Simulation summary

Task: estimate the r2SCAN+U result for K2PbNi(NO2)6 [Fm-3].
Answer: dE_g/dP -104 meV/GPa, computed derivative of the band gap with respect to ln V 3.92 eV, computed V(∂E$_g$^dir/∂V) 3.92 eV, relative change in magnetic moment per unit volumetric strain, (dM/M)/(dV/V) -0.09 and K 37.8 GPa

Task: estimate the r2SCAN+rVV10 result for SiSeS [Ima2, orthorhombic].
Answer: dE_g/dP -233 meV/GPa, computed derivative of the band gap with respect to ln V 2.81 eV, computed V(∂E$_g$^dir/∂V) 1.69 eV and K 12.1 GPa

Task: estimate the r2SCAN+rVV10 result for ordered Ba$_{0.5}$Ca$_{0.5}$Te [P6$_3$/mmc, hexagonal].
Answer: dE_g/dP -56.6 meV/GPa, computed derivative of the band gap with respect to ln V 2.04 eV, computed V(∂E$_g$^dir/∂V) 0.77 eV and K 35.9 GPa

Q: What does DFT (r2SCAN) give for CuGaTeS [Cc, monoclinic]?
A: The dE_g/dP is 72.5 meV/GPa, the computed derivative of the band gap with respect to ln V is -4.88 eV, the computed V(∂E$_g$^dir/∂V) is -4.88 eV and the K is 67.4 GPa.

Task: estimate the r2SCAN+U result for Ni2Fe3V(PO4)6 [R3].
Answer: dE_g/dP 20.3 meV/GPa, computed derivative of the band gap with respect to ln V -2.91 eV, computed V(∂E$_g$^dir/∂V) -2.84 eV, relative change in magnetic moment per unit volumetric strain, (dM/M)/(dV/V) 0.03 and K 143 GPa

Q: What does DFT (r2SCAN) give for cubic double perovskite Ba$_2$BiSbO$_6$?
A: The dE_g/dP is 13.3 meV/GPa, the computed derivative of the band gap with respect to ln V is -1.79 eV, the computed V(∂E$_g$^dir/∂V) is -3.32 eV and the K is 134 GPa.

Task: estimate the DFT (r2SCAN) result for Ga$_2$SeS$_2$ [Cc, monoclinic].
Answer: dE_g/dP 52.1 meV/GPa, computed derivative of the band gap with respect to ln V -1.76 eV, computed V(∂E$_g$^dir/∂V) -1.76 eV and K 33.7 GPa

Q: What does DFT (r2SCAN) give for ordered Cd$_{0.25}$Zn$_{0.75}$Se [P$\bar{4}$3m, cubic]?
A: The dE_g/dP is 59.7 meV/GPa, the computed derivative of the band gap with respect to ln V is -3.66 eV, the computed V(∂E$_g$^dir/∂V) is -3.66 eV and the K is 61.3 GPa.

Q: What does DFT (r2SCAN) give for ordered Hg$_{0.5}$Zn$_{0.5}$S [P$\bar{4}$m2, tetragonal]?
A: The dE_g/dP is 34.4 meV/GPa, the computed derivative of the band gap with respect to ln V is -2.34 eV, the computed V(∂E$_g$^dir/∂V) is -2.34 eV and the K is 68.0 GPa.

Q: What does r2SCAN+rVV10 give for CaAl$_2$Te$_4$ [P4/nbm, tetragonal]?
A: The dE_g/dP is -10.3 meV/GPa, the computed derivative of the band gap with respect to ln V is 0.31 eV, the computed V(∂E$_g$^dir/∂V) is 0.79 eV and the K is 30.6 GPa.

Task: estimate the r2SCAN+rVV10 result for Rb$_2$MnCrS$_4$ [Fddd, orthorhombic].
Answer: dE_g/dP -67.7 meV/GPa, computed derivative of the band gap with respect to ln V 1.35 eV, computed V(∂E$_g$^dir/∂V) 1.28 eV, relative change in magnetic moment per unit volumetric strain, (dM/M)/(dV/V) 0.22 and K 20.0 GPa

Q: What does DFT (r2SCAN) give for SrSeO4 [I41/a]?
A: The dE_g/dP is 49.9 meV/GPa, the computed derivative of the band gap with respect to ln V is -3.81 eV, the computed V(∂E$_g$^dir/∂V) is -3.52 eV and the K is 76.4 GPa.

Q: What does DFT (r2SCAN) give for CaRhF$_5$ [C2/c, monoclinic]?
A: The dE_g/dP is 29.8 meV/GPa, the computed derivative of the band gap with respect to ln V is -2.38 eV, the computed V(∂E$_g$^dir/∂V) is -2.38 eV and the K is 80.0 GPa.

Task: estimate the DFT (r2SCAN) result for BiMgIrO$_6$ [P$\bar{3}$1c, trigonal].
Answer: dE_g/dP -7.4 meV/GPa, computed derivative of the band gap with respect to ln V 0.81 eV, computed V(∂E$_g$^dir/∂V) 0.64 eV, relative change in magnetic moment per unit volumetric strain, (dM/M)/(dV/V) 0.32 and K 109 GPa

Q: What does DFT (r2SCAN) give for MnAlSi [I4mm, tetragonal]?
A: The dE_g/dP is 3.1 meV/GPa, the computed derivative of the band gap with respect to ln V is -0.58 eV, the computed V(∂E$_g$^dir/∂V) is -1.37 eV and the K is 188 GPa.

Task: estimate the DFT (r2SCAN) result for rippite (KNbSi$_2$O$_7$).
Answer: dE_g/dP 5.2 meV/GPa, computed derivative of the band gap with respect to ln V -0.49 eV, computed V(∂E$_g$^dir/∂V) -0.07 eV and K 94.5 GPa

Task: estimate the r2SCAN+rVV10 result for Bi$_4$MgTe$_7$ [P$\bar{3}$m1, trigonal].
Answer: dE_g/dP -116 meV/GPa, computed derivative of the band gap with respect to ln V 3.37 eV, computed V(∂E$_g$^dir/∂V) 3.37 eV and K 29.0 GPa

Q: What does r2SCAN+rVV10 give for Rb$_2$CuAuS$_2$ [C2/m, monoclinic]?
A: The dE_g/dP is -61.7 meV/GPa, the computed derivative of the band gap with respect to ln V is 1.11 eV, the computed V(∂E$_g$^dir/∂V) is 1.12 eV and the K is 18.0 GPa.

Q: What does DFT (r2SCAN) give for H-LaBO3 [P21/m]?
A: The dE_g/dP is 44.3 meV/GPa, the computed derivative of the band gap with respect to ln V is -4.38 eV, the computed V(∂E$_g$^dir/∂V) is -5.07 eV and the K is 99.0 GPa.

Q: What does r2SCAN+U give for CaMg14CoO16 [P4/mmm]?
A: The dE_g/dP is -5.1 meV/GPa, the computed derivative of the band gap with respect to ln V is 0.83 eV, the relative change in magnetic moment per unit volumetric strain, (dM/M)/(dV/V) is 0.03 and the K is 162 GPa.

Q: What does r2SCAN+U give for quadruple perovskite TmCu3Fe4O12 [Im-3] (remark: 4f levels left out; 4f moments left out)?
A: The dE_g/dP is -7.9 meV/GPa, the computed derivative of the band gap with respect to ln V is 1.68 eV, the computed V(∂E$_g$^dir/∂V) is 1.77 eV, the relative change in magnetic moment per unit volumetric strain, (dM/M)/(dV/V) is 0.14 and the K is 213 GPa.

Q: What does DFT (r2SCAN) give for ordered Cd$_{0.5}$Zn$_{0.5}$O [P$\bar{4}$m2, tetragonal]?
A: The dE_g/dP is 0.4 meV/GPa, the computed derivative of the band gap with respect to ln V is -0.05 eV, the computed V(∂E$_g$^dir/∂V) is -0.05 eV and the K is 126 GPa.

Task: estimate the r2SCAN+rVV10 result for ZnGaAlTe$_3$Se [P1, triclinic].
Answer: dE_g/dP -66.0 meV/GPa, computed derivative of the band gap with respect to ln V 2.56 eV and K 38.8 GPa

Task: estimate the DFT (r2SCAN) result for BiGaO$_3$ [Cm, monoclinic].
Answer: dE_g/dP -33.6 meV/GPa, computed derivative of the band gap with respect to ln V 2.79 eV, computed V(∂E$_g$^dir/∂V) 2.60 eV and K 82.9 GPa

Q: What does r2SCAN+rVV10 give for C$_{14}$H$_{12}$Co$_3$N$_2$O$_{12}$ [P$\bar{1}$, triclinic]?
A: The dE_g/dP is -61.3 meV/GPa, the computed derivative of the band gap with respect to ln V is 2.33 eV, the computed V(∂E$_g$^dir/∂V) is 1.46 eV, the relative change in magnetic moment per unit volumetric strain, (dM/M)/(dV/V) is 0.04 and the K is 37.9 GPa.

Task: estimate the r2SCAN+rVV10 result for C$_{34}$H$_{44}$ [P$\bar{1}$, triclinic].
Answer: dE_g/dP -100 meV/GPa, computed derivative of the band gap with respect to ln V 1.09 eV, computed V(∂E$_g$^dir/∂V) 1.09 eV and K 10.9 GPa

Task: estimate the r2SCAN+U result for monoclinic CsVHP₃O₁₀ [C2/c, #15].
Answer: dE_g/dP 0.2 meV/GPa, computed derivative of the band gap with respect to ln V -0.01 eV, computed V(∂E$_g$^dir/∂V) 0.05 eV, relative change in magnetic moment per unit volumetric strain, (dM/M)/(dV/V) 0.05 and K 49.0 GPa

Q: What does DFT (r2SCAN) give for α-niobium dioxide?
A: The dE_g/dP is 0.2 meV/GPa, the computed derivative of the band gap with respect to ln V is -0.06 eV, the computed V(∂E$_g$^dir/∂V) is 0.61 eV and the K is 237 GPa.
Experiment gives it a bulk modulus of 235.42 GPa (tetragonal, 296 K, adiabatic, Hill average from single-crystal constants, ultrasonic pulse).

Q: What does DFT (r2SCAN) give for Rb$_3$Sn$_2$(SO$_4$)$_2$Cl$_3$ [C2/m, monoclinic]?
A: The dE_g/dP is -85.5 meV/GPa, the computed derivative of the band gap with respect to ln V is 1.72 eV, the computed V(∂E$_g$^dir/∂V) is 1.69 eV and the K is 20.1 GPa.

Task: estimate the DFT (r2SCAN) result for SrAl$_2$O(BO$_3$)$_2$ [R$\bar{3}$c, rhombohedral].
Answer: dE_g/dP 34.2 meV/GPa, computed derivative of the band gap with respect to ln V -3.51 eV, computed V(∂E$_g$^dir/∂V) -3.51 eV and K 103 GPa

Task: estimate the r2SCAN+U result for Y$_2$MnF$_8$ [C2/m, monoclinic].
Answer: dE_g/dP 67.9 meV/GPa, computed derivative of the band gap with respect to ln V -5.02 eV, computed V(∂E$_g$^dir/∂V) -5.31 eV, relative change in magnetic moment per unit volumetric strain, (dM/M)/(dV/V) 0.00 and K 74.0 GPa

Task: estimate the r2SCAN+rVV10 result for CsCuO [Cmcm].
Answer: dE_g/dP -65.0 meV/GPa, computed derivative of the band gap with respect to ln V 1.42 eV, computed V(∂E$_g$^dir/∂V) 1.45 eV and K 21.8 GPa